Calculated properties

Compound	Case	Theory	Remark	Adsorption energy, negative when adsorption is favourable [eV]
Si(OEt)4 adsorbed on chlorinated monoclinic HfO2(-111), with 2.3 terminal Cl and 6.9 bridging Cl per nm²	coverage 0.76 per nm², intact	rev-vdW-DF2//r²SCAN+rVV10	not checked against measurements	-0.65
SiMe3(OMe) adsorbed on amorphous SiO2 with 4.1 OH per nm²	coverage 0.69 per nm², intact	rev-vdW-DF2//r²SCAN+rVV10	the same calculation in r2SCAN+rVV10 missed its lab check; one small patch, and a learned potential made the glass; the surface is metastable, as it has a lower form	-0.98
BF3 adsorbed on bare monoclinic ZrO2(-111)	coverage 0.75 per nm², intact	r²SCAN+rVV10	not checked against measurements	-2.48
ZrCp(NMe2)3 adsorbed on bare α-Al2O3(0001)	coverage 0.73 per nm², intact	ωB97M-V//r²SCAN+rVV10	not checked against measurements; partly dissociated, with a bond stretched by over 18%; at best metastable, as a reacted form is lower in r2SCAN+rVV10	-4.36